Calculations on Ba₂B₃S₆F [P-6c2, No. 188] with HSE06 yield an optical permittivity ε_opt of 3.28, a lowest zone-center optical phonon frequency of -56 1/cm and a top of the phonon spectrum at Γ with the LO–TO correction applied of 970 1/cm. Calculations on BiNbO4 [C2/c] with HSE06 yield an optical permittivity ε_opt of 5.69, a lowest zone-center optical phonon frequency of 62 1/cm and a top of the phonon spectrum at Γ with the LO–TO correction applied of 806 1/cm. With r2SCAN, we obtain for NaTlMg₂F₆ [R3, No. 146] an optical permittivity ε_opt of 2.49, a lowest optical phonon frequency of 65 1/cm, a top of the phonon spectrum at Γ with the LO–TO correction applied of 530 1/cm and a frequency of Na vibrating in phase with its periodic images of 123 1/cm. With r2SCAN, we obtain for ScZr₂O₅Br [Pmmn, No. 59] an optical permittivity ε_opt of 4.50. With r2SCAN, we obtain for Ni₂P₃S [P-1, No. 2] an optical permittivity ε_opt of 18.12, a lowest zone-center optical phonon frequency of 72 1/cm, a top of the phonon spectrum at Γ with the LO–TO correction applied of 487 1/cm and a 1/ε_∞ − 1/ε_0 of 0.0058. With HSE06, we obtain for Hg₂MoTe₂O₈ [C2/c, No. 15] an optical permittivity ε_opt of 3.03, a lowest zone-center optical phonon frequency of 11 1/cm and a top of the phonon spectrum at Γ with the LO–TO correction applied of 958 1/cm. With r2SCAN, we obtain for antimony selenoiodide [Pnma, No. 62] an optical permittivity ε_opt of 9.79. Calculations on KTaMo₂O₉ [Cm, No. 8] with r2SCAN yield an optical permittivity ε_opt of 4.48, a lowest optical phonon frequency of 55 1/cm, a top of the phonon spectrum at Γ with the LO–TO correction applied of 972 1/cm, a largest principal refractive index of 2.20 and a largest principal Born effective charge of Ta of 10.32 e. With r2SCAN, we obtain for SrSnO3 [Imma] an optical permittivity ε_opt of 3.97, a lowest zone-center optical phonon frequency of 73 1/cm, a top of the phonon spectrum at Γ with the LO–TO correction applied of 764 1/cm, a frequency of the softest polar mode of 116 1/cm and a static birefringence of 1.06. Calculations on NaAcTi2O6 [Amm2] with r2SCAN yield an optical permittivity ε_opt of 5.49, a lowest zone-center optical phonon frequency of 55 1/cm, a top of the phonon spectrum at Γ with the LO–TO correction applied of 916 1/cm and a frequency of Na vibrating in phase with its periodic images of 121 1/cm. Calculations on thallium tungstate [P-3m1, No. 164] with r2SCAN yield an optical permittivity ε_opt of 4.18. Calculations on BaPdO2 [Cmcm] with r2SCAN yield an optical permittivity ε_opt of 5.11. With r2SCAN, we obtain for LuSbO4 [P2/c] an optical permittivity ε_opt of 3.99, a lowest zone-center optical phonon frequency of 99 1/cm and a top of the phonon spectrum at Γ with the LO–TO correction applied of 770 1/cm. With r2SCAN, we obtain for orthorhombic dicalcium silicide an optical permittivity ε_opt of 12.65, a lowest zone-center optical phonon frequency of 94 1/cm and a top of the phonon spectrum at Γ with the LO–TO correction applied of 303 1/cm. Calculations on CsI3Cl2 [Amm2] with r2SCAN yield an optical permittivity ε_opt of 3.99. Calculations on NaScTi₂O₆ [Pmn2₁, No. 31] with HSE06 yield an optical permittivity ε_opt of 5.12, a lowest zone-center optical phonon frequency of -120 1/cm and a top of the phonon spectrum at Γ with the LO–TO correction applied of 862 1/cm. With r2SCAN, we obtain for TlPb₂S₂Br [C2/m, No. 12] an optical permittivity ε_opt of 8.43. With r2SCAN, we obtain for WMoAs2Se2 [Amm2] an optical permittivity ε_opt of 18.99, a lowest optical phonon frequency of 66 1/cm, a top of the phonon spectrum at Γ with the LO–TO correction applied of 329 1/cm, a largest principal refractive index of 4.58 and a mean Born effective charge Z* of tungsten of -2.63 e. With r2SCAN, we obtain for RuOs₃Si₄ [R3, No. 146] an optical permittivity ε_opt of 23.50, a lowest zone-center optical phonon frequency of 130 1/cm and a top of the phonon spectrum at Γ with the LO–TO correction applied of 499 1/cm. With r2SCAN, we obtain for lead(II) bromide [Fm-3m, No. 225] an optical permittivity ε_opt of 5.13. Calculations on β-zirconium oxide phosphate with r2SCAN yield an optical permittivity ε_opt of 3.30, a lowest optical phonon frequency of 53 1/cm, a top of the phonon spectrum at Γ with the LO–TO correction applied of 1289 1/cm, a largest principal refractive index of 1.88 and a largest principal Born effective charge of Zr of 6.54 e. With r2SCAN, we obtain for niobium dioxyfluoride [P3m1, No. 156] an optical permittivity ε_opt of 3.82, a lowest optical phonon frequency of 43 1/cm, a top of the phonon spectrum at Γ with the LO–TO correction applied of 964 1/cm, a largest principal refractive index of 2.23 and a largest principal Born effective charge of Nb of 9.76 e. With r2SCAN, we obtain for K₂ThSb₂ [P-3m1, No. 164] an optical permittivity ε_opt of 9.17. Calculations on CuInCl₂ [I-4m2, No. 119] with r2SCAN yield an optical permittivity ε_opt of 5.96, a lowest zone-center optical phonon frequency of 8 1/cm, a top of the phonon spectrum at Γ with the LO–TO correction applied of 227 1/cm and a mean polar phonon frequency of 8 1/cm.